{"formula": "clean amorphous Al2O3", "case": "surface Al atom (bonded to 4 O, and to Cl of the adsorbate; 1.0 Å below the adsorbate-free surface's top heavy atom) beside reacted SiCl4 (split into Cl2Si (on O) and 2 × Cl (on Al)), surface coverage 0.90 nm⁻²", "xc": "r²SCAN ΔSCF on r²SCAN+rVV10 geometries", "remark": "its lab check passed, but had no case like this; one small patch, and a learned potential made the glass; its calibration, in a metal, may not carry over; other products may be lower", "core-level Al 2p3/2 binding energy (from the vacuum level of the adsorbate-free surface, calibrated to one measured line) [eV]": 80.76}